Calculated properties

With ωB97M-V/SMD//B3LYP-D4, we obtain for the second transition state in the aqueous cleavage of the Sn-O bond of Sn(CH3)(OH)2-OSn(OH)2CH3 (a cluster model of a tin-oxo resist) by HF2⁻ (3 further explicit waters, etchant at 1 mol/L, a path on which the metal first binds the new group; at this point: Sn-F forms) a Sn-O Wiberg bond order (bond to the leaving group) of 0.67, an intrinsic atomic orbital charge on the central Sn of 1.84 e, an intrinsic atomic orbital charge on the leaving O of -1.04 e and a Sn-F Wiberg bond order (forming bond) of 0.06.

With r²SCAN, we obtain for O vacancy with added N near the amorphous Al2O3/amorphous InGaZnO4 interface (0.4 Å into the amorphous Al2O3 from interface 2) (remark: one site in one model; includes a wider rearrangement of the stack; the same calculation in HSE06 missed its lab check) a transition level above valence band of amorphous InGaZnO4 (+2/-1) of 1.02 eV.

With DD-PBE0, we obtain for one added water molecule (whole or as two hydroxyls) in amorphous In-Ga oxide (In:Ga = 1:2) (at a site beside a void where it rests at charge 0 as two hydroxyls, with O bonded to Ga at 1.84 Å, Ga at 1.94 Å, and O bonded to Ga at 1.93 Å, Ga at 2.01 Å) (remark: a learned potential made the glass; not checked against measurements, and a related check on crystals missed; one site in one model) an energy as two hydroxyls less that as the whole molecule of -0.90 eV.

With r²SCAN, we obtain for an extra Ru atom in amorphous Ru46W28N26 (relaxed from the largest voids, mean over sites) (remark: this method missed its lab check; a learned potential made the glass; some hops end in hardly any well; the glass settled further at some sites; single hops understate the barrier to diffusion) a barrier of the easiest single hop of 1.11 eV and a solution energy at the easiest hop's saddle (against bulk Ru) of 1.96 eV.

Calculations on the reaction [C2H5S]* + HfCl4 → Cl* + [C2H5S]HfCl3 at a full inhibitor layer of ethanethiol (bound by EtSH → C2H5S* + ½ H2; 6.3 per nm²) on bare ruthenium(0001) (1.57 nm² cell) with optB88-vdW//r2SCAN+rVV10 (remark: not checked against measurements; from a constrained structure, not a true saddle) yield a transition-state energy (relative to the separated reactants) of 1.26 eV and an activation barrier (from the adsorbed state) of 1.69 eV.

With r²SCAN, we obtain for O bound to the Al vacancy in niobium trialuminide (I4/mmm) (the lowest of the inequivalent Al sites) (remark: not checked against measurements; includes the vacancy's move to another kind of site) a log10 of the vacancies per host atom needed to trap half of the O (100 °C) of -9.1, a log10 of the vacancies per host atom needed to trap half of the O (400 °C) of -5.4 and a log10 of the vacancies per host atom needed to trap half of the O (800 °C) of -3.7.

Calculations on the reaction Ir(EtCp)(cod)* → Ir(cyclo[C(CHCH3)CHCHCHCH])(cod)* + H* on Ir(111) precovered with 5.6 NH per nm² (1.61 nm² cell, cod: 1,5-cyclooctadiene) with rev-vdW-DF2 (remark: the layer has a lower arrangement that the search missed; the layer rearranges into a lower form than its reference; the search may have missed a lower arrangement of the layer) yield a C-H distance in the transition state (breaking bond) of 2.17 Å, a magnitude of the transition state's imaginary frequency (rigid slab) of 72 cm-1, a net Bader charge on the adsorbate in the transition state of -0.06 e and a zero-point correction to the forward barrier of -0.20 eV.

Calculations on the gas-phase dissociation Ru(CO)4(PMe3)⁺ → Ru(CO)4 + PMe3⁺ with ωB97M-V//ωB97X-D3(BJ) (remark: not checked against measurements) yield a dissociation energy at 0 K of 3.10 eV.